Calculated properties

Formula	System	Functional	Remark	ΔE_v relative to wurtzite (anion alignment) [eV]	Conduction-band offset relative to the wurtzite phase, aligned at the anions [eV]
planar-constrained hexagonal h-Al0.75Sc0.25N with 4.17% of the cations replaced by Ca and 4.17% by Hf	fully relaxed, single Al32Sc12Hf2Ca2N48 SQS	HSE06 on r2SCAN+rVV10 geometries	not checked against measurements	0.98	-0.38
zinc blende ZnO with Sn on 2.08% of the cation sites and compensating vacancies on 2.08% of the cation sites	stress-free, one quasi-random Zn46SnO48 cell	HSE06 on r2SCAN+rVV10 geometries	not checked against measurements	-0.12	-0.16
Al0.67Sc0.33N in the sodium chloride structure with Si occupying 2.08% of the cation positions and C occupying 2.08% of the anion positions	fully relaxed, single Al31Sc16SiCN47 SQS	HSE06 on r2SCAN+rVV10 geometries	not checked against measurements	0.47	-0.77
Be/Si co-doped rocksalt AlN with 16.7% Be and 16.7% Si on the cation sites	fully relaxed, single Al32Be8Si8N48 SQS	HSE06 on r2SCAN+rVV10 geometries	not checked against measurements	0.24	0.34
layered hexagonal (held flat) ZnS with Ca on 8.33% of the cation sites	stress-free, one quasi-random Zn44Ca4S48 cell	HSE06 on r2SCAN+rVV10 geometries	not checked against measurements	0.23	-0.57
Sr/Ti co-doped rocksalt AlN with 8.33% Sr and 8.33% Ti on the cation sites	fully relaxed, single Al40Sr4Ti4N48 SQS	HSE06 on r2SCAN+rVV10 geometries	not checked against measurements	0.10	-0.05
beryllium and silicon co-doped zinc blende AlN, 4.17 at.% Be and 4.17 at.% Si on the cation sublattice	fully relaxed, single Al44Be2Si2N48 SQS	HSE06 on r2SCAN+rVV10 geometries	not checked against measurements	0.18	-1.38
Ca/Ti co-doped rocksalt Al0.67Sc0.33N with 4.17% Ca and 4.17% Ti on the cation sites	fully relaxed, single Al28Sc16Ti2Ca2N48 SQS	HSE06 on r2SCAN+rVV10 geometries	not checked against measurements	1.07	-0.62
rock salt GaN with Ca on 8.33% of the cation sites and Nb on 4.17% of the cation sites	stress-free, one quasi-random Ga42Ca4Nb2N48 cell	HSE06 on r2SCAN+rVV10 geometries	not checked against measurements	-0.08	-0.60
zinc-blende Al0.75Sc0.25N co-doped with 8.33% Si on the cation sublattice and 8.33% C on the anion sublattice	fully relaxed, single Al32Sc12Si4C4N44 SQS	HSE06 on r2SCAN+rVV10 geometries	not checked against measurements	-0.04	-0.65
layered hexagonal (held flat) AlN with Ga on 8.33% of the cation sites and La on 8.33% of the cation sites	stress-free, one quasi-random Al40Ga4La4N48 cell	HSE06 on r2SCAN+rVV10 geometries	not checked against measurements	0.32	0.07
vacancy-compensated Ti-doped Zn0.67Mg0.33O in the layered hexagonal phase, kept flat, with 4.17% Ti and 4.17% vacancies per cation site	fully relaxed, single Zn28Mg16Ti2O48 SQS	HSE06 on r2SCAN+rVV10 geometries	not checked against measurements	0.08	0.07
rock salt GaN with Zn on 25% of the cation sites and Ge on 25% of the cation sites	stress-free, one quasi-random Ga24Zn12Ge12N48 cell	HSE06 on r2SCAN+rVV10 geometries	not checked against measurements	-0.36	-0.78
zb-ZnS:Cd with Cd on 41.7% of cation sites	fully relaxed, single Zn28Cd20S48 SQS	HSE06 on r2SCAN+rVV10 geometries	not checked against measurements	-0.02	-0.07
planar-constrained hexagonal h-AlN with 12.5% of the cations replaced by Zn and 12.5% by Sn	fully relaxed, single Al36Zn6Sn6N48 SQS	HSE06 on r2SCAN+rVV10 geometries	not checked against measurements	0.89	0.53
rock salt GaN with Li on 2.08% of the cation sites and Ti on 4.17% of the cation sites	stress-free, one quasi-random Ga45Ti2LiN48 cell	HSE06 on r2SCAN+rVV10 geometries	not checked against measurements	-0.23	-1.16